Simulation summary

DD-r2SCAN + one-dimensional multiphonon theory with HSE06 coupling run on IGZO (InGaZnO4) in P2/m, No. 10, H-Li pair (H(i)–Li(Zn)), cation-ordered cell, M = 1 μB at charge +1, M = 0 μB at charge 0 (remark: from an extrapolated curve; such values missed their lab check badly, and real capture can be far faster) finished: direct multiphonon capture cross-section at 300 K (hole capture at charge 0) = 9.8e-15 cm²
HSE06 + one-dimensional multiphonon theory run on wurtzite gallium nitride in P63mc, No. 186, Au interstitial, net magnetization 0 μB (q = +1), 1 μB (q = 0), metastable geometry for q = +1 (remark: one vibration describes it poorly; other routes probably dominate; such values missed their lab check badly, and real capture can be far faster) finished: direct multiphonon capture cross-section at 300 K (electron capture at charge +1) = 1.4e-15 cm², direct multiphonon capture cross-section at 150 K (electron capture at charge +1) = 3.3e-17 cm², direct multiphonon capture cross-section at 450 K (electron capture at charge +1) = 4.7e-15 cm², direct multiphonon capture coefficient at 300 K (electron capture at charge +1) = 3.7e-08 cm³/s, activation energy of the capture cross-section near 300 K (electron capture at charge +1) = 0.10 eV
DD-r2SCAN + one-dimensional multiphonon theory with HSE06 coupling run on β-Si3N4 in P63/m, Sb on Si's site, net spin 1 μB at charge 0 and 0 μB at charge -1, in a metastable form at charge 0 (remark: it has rearranged away from the named sites; one charge is never the lowest (negative U); from an extrapolated curve; other routes probably dominate; near or past the s-wave limit, so it only shows fast capture; such values missed their lab check badly, and real capture can be far faster) finished: direct multiphonon capture cross-section at 300 K (hole capture at charge -1) = 4.2e-17 cm²
DD-r2SCAN + one-dimensional multiphonon theory with HSE06 coupling run on baddeleyite-type hafnium oxide, Os-on-Hf substitution, net magnetization 1 μB (q = -3), 0 μB (q = -4), metastable geometry for q = -3 (remark: one charge is never the lowest (negative U); the repulsion is overstated; such values missed their lab check badly, and real capture can be far faster) finished: direct multiphonon capture cross-section at 300 K (electron capture at charge -3) = 6.1e-22 cm²
HISS + one-dimensional multiphonon theory with HSE06 coupling run on 4H-silicon carbide in P63mc, No. 186, Fe interstitial, net magnetization 3 μB (q = +1), 2 μB (q = 0), metastable geometry for q = +1 (remark: from an extrapolated curve; other routes probably dominate; such values missed their lab check badly, and real capture can be far faster) finished: direct multiphonon capture cross-section at 300 K (electron capture at charge +1) = 2.5e-19 cm²
HISS + one-dimensional multiphonon theory with HSE06 coupling run on diamond cubic Si in Fd-3m, Mn on Si's site, net spin 3 μB at charge 0 and 4 μB at charge -1 (remark: may be a broken-symmetry spin state; the carrier changes its orbital on the way; from an extrapolated curve; other routes probably dominate; such values missed their lab check badly, and real capture can be far faster) finished: direct multiphonon capture cross-section at 300 K (electron capture at charge 0) = 2.1e-24 cm²